Calculated properties

the saddle point for the gas-phase MoOCl$_3$ + BH$_3$ → MoH(O)Cl$_2$ + BH$_2$Cl ligand-exchange reaction (doublet path, step 2 of 2) was studied in ωB97X-D3(BJ), where its B-Cl bond distance (bond that forms during the reaction) equals 1.81 Å and its Mayer bond order of the new B–Cl bond made by the reaction equals 1.11.
Cl substituting for Rh at the Σ3 (111)[1-10] symmetric tilt grain boundary in CsCl-type RhAl (one solute atom per 0.61 nm²) was studied in DFT-r2SCAN (remark: not checked against measurements), where its solute segregation energy to the energetically preferred site from a substitutional site in bulk RhAl (negative if bound) equals -2.18 eV.
The reaction Ru(tmm)(CO)3 → Ru(tmm)(CO)2* + CO* (Ru(tmm)(CO)3 = tricarbonyl(trimethylenemethane)ruthenium) at a full inhibitor layer of bis(dimethylamino)dimethylsilane (bound by SiMe2(NMe2)2 → SiC6H17N2* + ½ H2; 2.0 per nm²), less one molecule per cell, on bare molybdenum(110) (surface cell area 1.54 nm², p = 10 Pa) was studied in transition-state theory on r²SCAN+rVV10 (remark: not checked against measurements; an unconfirmed saddle; the inhibitors move aside, over an unknown barrier; with estimated vibrations), where its activation energy for reaction out of the adsorbed state from the Arrhenius equation at 250 °C equals 0.42 eV, its log10 of the prefactor of the reaction from the adsorbed state in s⁻¹ at 250 °C equals 13.1, its log10 of the rate constant from the adsorbed state in s⁻¹ at 250 °C equals 9.0, its log10 of the rate constant of the reverse reaction in s⁻¹ at 250 °C equals 12.5 and its log₁₀ of the forward reaction rate per surface site (s⁻¹) at 250 °C, back reaction ignored equals 4.2.
HfCp(NMe2)3 adsorbed on bare Si0.5Ge0.5(100), with buckled dimers (p(2×2)) (undissociated, 0.82 molecules/nm²) was studied in r²SCAN+rVV10 (remark: partly dissociated, with a bond stretched by over 18%; one random arrangement of the alloy; at best metastable, as a reacted form is lower in r2SCAN+rVV10), where its surface preparation energy (distortion to the adsorption geometry) equals 0.59 eV, its deformation energy of the adsorbate equals 1.96 eV, its interaction energy between the deformed adsorbate and the deformed surface equals -4.75 eV and its nonlocal vdW term of the adsorption energy equals -0.84 eV.
Within DFT-PBEsol, La$_2$Ni$_2$In in Pbam (relaxed using the r2SCAN functional, c the shortest axis and b the longest) is found to have a ballistic conductance per unit area across the (111) plane of 0.410 ×10¹⁵ S/m².
clean anatase TiO$_2$(101) with adsorbed CHF$_3$ (undissociated, 0.86 molecules/nm²) was studied in HSE06-D3//r²SCAN+rVV10 (remark: not checked against measurements), where its binding energy to the surface (negative if bound) equals -0.44 eV.
an O vacancy holding two H in amorphous In-Ga-Zn oxide (In:Ga:Zn = 3:1:2) was studied in HSE06 (relaxed in HSE06) (remark: a learned potential made the glass; not checked against measurements; the RPA puts such levels lower in energy), where its standard deviation among sites of the thermodynamic charge transition level (+2/0) equals 0.20 eV and its site-to-site standard deviation of the +2/0 thermodynamic transition level, allowing any energy-lowering hop in each charge state equals 0.22 eV.
the reaction Ti(NH3)CpCl2* → Ti(NH2)CpCl2* + H* on N/Ti-terminated TiN(100) was studied in rev-vdW-DF2 (remark: this method missed its lab check), where its forward activation barrier from the adsorbed reactant equals 0.83 eV.
the Langmuir-Hinshelwood step hfac* + NH$_3$* → Hhfac* + NH$_2$* on Ru(0001) (Hhfac: hexafluoroacetylacetone (enol), hfac: hexafluoroacetylacetonate) was studied in harmonic transition-state theory on rev-vdW-DF2 (remark: this method missed its lab check on barriers), where its log₁₀(k_−1/s⁻¹), reverse step, per site with θ = 1 for each reacting adsorbate, T = 300 °C equals 8.5.
A complex of substitutional N on the C site and a missing C atom in 4H-silicon carbide (4H, q = -1, Cs symmetry) was studied in HSE06 at r²SCAN's lattice, where its average distance between the defect N atom and 3 neighboring Si atoms equals 1.794 Å.
Within PBEsol ΔSCF on r²SCAN+rVV10 geometries, a C atom (bonded to 3 H and C) of intact adsorbed EtSH on clean (111) surface of aluminum (θ = 0.91 nm⁻²) (remark: not checked against measurements; the hole is probably overscreened in this small cell) is found to have a core-level C 1s binding-energy shift (relative to C bonded to 3 H and C in gaseous EtSH, after adding the adsorbate-free surface's work function) of -1.15 eV.
Within CCSD(T)//ωB97X-D3(BJ), the gas-phase ion-pair formation e⁻ + Zr(MeCp) → Zr⁺ + MeCp⁻ + e⁻ (remark: not checked against measurements; a ground state's spin is unsure; an atom's spin-orbit lowering may be too small) is found to have a minimum energy thermochemically required for the reaction at 0 K of 8.94 eV.
gaseous InFBr2⁺ (doublet, cation of: dibromofluoroindium) was studied in ωB97X-D3(BJ), where its zero-point energy equals 0.090 eV.
Within B2GP-PLYP-D3(BJ)//ωB97X-D3(BJ), the dissociation of gaseous BH$_2$(AsH$_3$) into BH$_2$ and AsH$_3$ (remark: not checked against measurements; the neutral has a lower form) is found to have a bond strength (BDE, 0 K) of 1.02 eV.
Within ωB97M-V//r²SCAN+rVV10, SiMe3F adsorbed on Si(100)-(2×1), with one Cl on each dimer atom (coverage 0.85 per nm², intact) (remark: not checked against measurements) is found to have a binding energy to the surface (negative if bound) of -0.31 eV.
An O atom (bonded to 2 In and 2 Zn at 2.00 to 2.20 Å) in InGaZnO$_4$ in the amorphous state (no defects, quench #1) was studied in LAK on r²SCAN geometries (remark: such values missed their lab check; a learned potential made the glass), where its ¹⁷O quadrupolar coupling constant C_Q equals -1.69 MHz.
The ligand transfer F* + Si(CH3)4 → CH3* + SiF(CH3)3, which hands CH3 to a top Zn atom (originally bonded to 5 F) on ZnF$_2$ (110) surface (periodic surface cell, 1.65 nm² in area) was studied in r²SCAN+rVV10, where its Bader charge of the reacting F atom at the transition state equals -0.83 e, its Bader charge of the reacting Si atom at the transition state equals 2.85 e and its Bader charge of the reacting C atom at the transition state equals -0.40 e.
the gas-phase oxidative addition PtCl2(CO)2 + SiH2Cl2 → Pt(SiH2Cl)Cl3(CO)2 was studied in PBE0-D3(BJ)//ωB97X-D3(BJ) (remark: the same calculation in ωB97M-V missed its lab check on transition metals' reaction enthalpies), where its Δ$_r$H(298 K) equals 128.1 kJ/mol.
Within TASK, an Si2=N• dangling bond near the Si$_3$N$_4$/Si(001) interface (within non-crystalline Si$_3$N$_4$, 1.4 Å from interface no. 2) (remark: one site in one model; shallow levels aren't counted) is found to have a stable defect charge state q from VBM to CBM of Si of -1 e.
Within LC-ωPBE-D3(BJ)/SMD//B3LYP-D4, the Si-Si bond-breaking attack of H$_2$F$_3$⁻(aq) on the Si(SiH$_3$)F$_2$-SiH$_3$ cluster model of silicon (with 3 extra explicit water molecules and 1 M etchant, via an associative route) (remark: this method missed its lab check) is found to have a Gibbs free energy of the reactant complex relative to the separated reactants at 25 °C of 20.3 kJ/mol, a Gibbs energy change from the separated reactants to the first intermediate (adduct) at 25 °C of 2.4 kJ/mol, a Gibbs energy of the 2nd intermediate with respect to the infinitely separated reactants at 25 °C (bond ruptured, new group attached to the centre) of 81.3 kJ/mol, a free-energy change from the separated reactants to the third transition state at 25 °C (formation of the Si-F bond and transfer of 3 H) of 80.9 kJ/mol and a ΔG$_{PC}$ relative to isolated reactants (T = 25 °C) of -110.7 kJ/mol.
Within r²SCAN + Boltzmann transport with a constant mean free path, Nb4AlC3 in P63/mmc (r2SCAN structure) (remark: this method missed its lab check; so anisotropic that a polycrystal's value can lie far from the mean) is found to have a single-band carrier concentration at 295 K from the absolute value of the mean R$_H$ of 0.666 ×10²² cm⁻³ and a Hall mobility at 295 K normalized to a 1 nm mean free path of 4.17 cm² V⁻¹ s⁻¹.
Within RPBE on rescaled rev-vdW-DF2 geometries, Ru-substituted C54-TiSi$_2$(131) (one Ti site, 2.8 Å below the Si/Ti-terminated surface) (shortest axis a, longest axis c) (remark: the same calculation in rev-vdW-DF2 missed its lab check on pure metals) is found to have a Ru_Ti defect formation energy with chemical potentials from solid Ru and solid Ti of 0.44 eV and a ΔE$_{seg}$ (this site minus the equivalent site at 4.6 Å depth) of 0.20 eV.
Within PBEsol (partly with r²SCAN force constants) + T-matrix and Boltzmann transport, O on C's site in C in Fd-3m (neutral, 2 unpaired electrons, 1e20 defects/cm³) (remark: the same calculation in r2SCAN missed its lab check; leaves out scattering by the defect's spin or reorientation; from a small supercell, whose images affect the defect strongly) is found to have a κ$_{lat}$ at 300 K with the defects modeled as pure mass disorder of 1990 W m⁻¹ K⁻¹ and a phonon thermal conductivity at 300 K with defect-induced force-constant changes but no mass difference of 850 W m⁻¹ K⁻¹.
gaseous WCl5 in the saturated vapor over solid W2Cl10 (molecular crystal, space group P-1, 1 formula unit per primitive cell, hypothetical packing copied from the Mo analogue) was studied in r²SCAN-D4//rev-vdW-DF2 (remark: the same calculation in rev-vdW-DF2 missed its lab check on differences between like compounds; melting and decomposition are ignored; the crystal's vibrations may need more k-points; the crystal's electronic state is unsure), where its mole fraction at T(P$_{vap}$ = 1 Torr) equals 1.
A freestanding (111) thin film (t = 4.01 nm) of scandium trialuminide in Pm$\bar{3}$m (17 monolayers) was studied in PBEsol on rescaled r²SCAN geometries (remark: not checked against measurements), where its energy per atom relative to the bulk crystal at 0 K equals 0.073 eV per atom and its energy relative to bulk, normalised to the nominal surface area (T = 0 K) equals 1.39 J/m2.
Within DFT (LDA), tetragonal (P42/nmc) HfO$_2$ doped with 6.25 at.% Si (cation basis) (in-plane lattice fixed to the polar phase's (111) plane at +2% biaxial strain, most stable orientation of this phase, one Hf$_{30}$Si$_2$O$_{64}$ special quasirandom structure) (remark: the same calculation in r2SCAN+rVV10 missed its lab check; the polar phase is strongly distorted; the tetragonal cell is distorted, and is tetragonal only on average) is found to have an energy relative to the polar orthorhombic Pca2_1 film of -24.2 meV per formula unit.
Within scalar-relativistic CCSD(T), an isolated neutral Ne–Ti atom pair (most stable electronic state found, E = 0 for the dissociated atoms) (remark: not checked against measurements) is found to have a V(r = 2.6 Å) of 0.266 eV and a V(r = 2.8 Å) of 0.178 eV.
Within transition-state theory on r²SCAN+rVV10, one NH3 molecule in hydrogen-containing amorphous carbon (36 at.% H, cell formula C$_{96}$H$_{54}$) (at the bottleneck of one cell, 21-membered C ring, centered 1.25 Å from the nearest atom of the unperturbed glass, shortest contact H–H 1.65 Å) (remark: not checked against measurements; the glass is a bond-switching model; may hold only below about 10^4 Pa; for the intact gas, which may also react with the glass; uncertain by an order of magnitude or more; a real film may be far more permeable) is found to have a log10 permeability coefficient (mol m⁻¹ s⁻¹ Pa⁻¹) for that cell at 25 °C, dilute gas of -38.8.
The reaction O-H* + MoCp2H2 → O-MoH(C5H5)2* + H2 (MoCp2H2 = bis(cyclopentadienyl)dihydridomolybdenum) on OH-terminated a-WO$_3$ (4.1 OH/nm²) as a model for tungsten native oxide (1.46 nm² of surface per supercell) was studied in r²SCAN+rVV10 (remark: not checked against measurements; one patch of a glass that a learned potential made), where its reaction energy between isolated reactants and isolated products equals -1.11 eV.
Within r²SCAN+rVV10, the reaction C2H5* + H* → C2H6(g) (recombinative desorption) at two bonded surface atoms (Al-C2H5 and N-H) on otherwise unpassivated AlN(10$\bar{1}$0) surface (slab model with a 1.23 nm² lateral cell) is found to have a TS distance between the C and H atoms that become bonded of 1.39 Å, a d(Al–C) at the TS (bond cleaved) of 2.14 Å, a d(N–H) at the TS (bond cleaved) of 1.45 Å and a lower bound on ν‡ (imaginary mode, absolute value) of 1401 cm^-1.
Si:Hf$_{0.5}$Zr$_{0.5}$O$_2$ in the antipolar Pbca phase, 6.25 cation% Si (in-plane lattice fixed to the polar phase's (111) plane at +2% biaxial strain, most stable orientation of this phase, one Hf$_{15}$Zr$_{15}$Si$_2$O$_{64}$ special quasirandom structure) was studied in r²SCAN+rVV10 (remark: not checked against measurements), where its pseudocubic lattice parameter, shortest axis equals 5.063 Å, its pseudocubic lattice parameter b$_{pc}$, with a$_{pc}$ ≤ b$_{pc}$ ≤ c$_{pc}$ equals 5.097 Å and its max(a$_{pc}$, b$_{pc}$, c$_{pc}$) equals 5.258 Å.
Glide by [001] on the (100) slip plane of cobalt aluminide in Pm$\bar{3}$m was studied in DFT-r2SCAN, where its magnitude of the slip displacement vector equals 2.823 Å.